Calculated properties

When an YAgAl(11-20) slab (#187) (d_slab = 9.1 Å) is calculated with r2SCAN (remark: doubtful: the cells may differ in a second way, such as a distortion that only some of them made, so their differences needn't come from the stated change), the γ_surf is 1.4 J/m2.
When a NbFeIrAl(110) slab (#216) (d_slab = 6.4 Å) is calculated with PBEsol (remark: doubtful), the γ_surf is 2.3 J/m2.
We ran EAM (force field) on a Ti3Mo(110) slab (#74) (d_slab = 9.0 Å) (remark: doubtful) and found that its γ_surf is 1.5 J/m2.
When the (10-10) surface of Ti6CoS2 (P-62m) (11.6 Å film) is calculated with r2SCAN (remark: doubtful), the γ_surf is 1.4 J/m2.
We ran HSEsol on the (010) surface of CaAuZn2 (Cmcm) (9.9 Å film) (remark: doubtful: it includes the strain energy of another functional's geometry) and found that its γ_surf is 0.8 J/m2.
We ran PBEsol on a V3Ru(001) slab (#63) (d_slab = 10.4 Å) and found that its γ_surf is 3.1 J/m2.
When a FePt2Zn(110) slab (#123) (d_slab = 5.9 Å) is calculated with PBEsol, the γ_surf is 2.2 J/m2.
We ran vdW-DF3-opt1 on a ZrRuIrAl(110) slab (#216) (d_slab = 4.4 Å) (remark: doubtful: it includes the strain energy of another functional's geometry) and found that its γ_surf is 2.2 J/m2.
When the (010) surface of Y6Rh5Cu (Cmmm) (14.3 Å film) is calculated with PBEsol, the γ_surf is 1.4 J/m2.
When a W2B(101) slab (#140) (d_slab = 9.0 Å) is calculated with SevenNet-0 (machine-learned potential), the γ_surf is 3.4 J/m2.
When a K2NiF4-type Ca2SiO4(100) slab (d_slab = 3.6 Å) is calculated with HSE06, the γ_surf is 1.0 J/m2.
We ran r2SCAN on a Cu2SnP2(10-11) slab (#164) (d_slab = 8.8 Å) and found that its γ_surf is 0.5 J/m2.
We ran HSE03+SOC on a Ti2TaGe2(100) slab (#127) (d_slab = 13.5 Å) (remark: doubtful: it includes the strain energy of another functional's geometry) and found that its γ_surf is 2.5 J/m2.
When an ordered ZrIn0.5Al0.5(110) slab (#47) (d_slab = 7.5 Å) is calculated with PET-OMat-S (machine-learned potential), the γ_surf is 1.2 J/m2.
We ran PBEsol on an In2Te3(0001) slab (#167) (d_slab = 13.3 Å) and found that its γ_surf is 0.1 J/m2.
When a ZrRuAl(100) slab (#63) (d_slab = 8.2 Å) is calculated with PBEsol, the γ_surf is 2.1 J/m2.
When a Bi3AsTe3(010) slab (#11) (d_slab = 6.5 Å) is calculated with PET-OMAD-S (machine-learned potential), the γ_surf is 0.4 J/m2.
We ran MACE-MPA-0 (machine-learned potential) on a TiFeSi(010) slab (#62) (d_slab = 9.7 Å) and found that its γ_surf is 2.5 J/m2.
When a Sc2NiIn2Sn4(100) slab (#65) (d_slab = 4.2 Å) is calculated with r2SCAN, the γ_surf is 0.9 J/m2.
When a CuPtSb(110) slab (#216) (d_slab = 12.9 Å) is calculated with AM05 (remark: doubtful: it includes the strain energy of another functional's geometry), the γ_surf is 1.0 J/m2.
When a Pb2HfRuO6(100) slab (#87) (d_slab = 8.5 Å) is calculated with MACE-MPA-0 (machine-learned potential), the γ_surf is 0.9 J/m2.
When a Cd2SPo(110) slab (#122) (d_slab = 6.7 Å) is calculated with HSE06, the γ_surf is 0.3 J/m2.
We ran PET-OMat-S (machine-learned potential) on a Mg3HfPd4(110) slab (#123) (d_slab = 6.9 Å) and found that its γ_surf is 1.1 J/m2.
We ran PBEsol on the (11-20) surface of Mo2AlC (R3m) (4.5 Å film) and found that its γ_surf is 2.8 J/m2.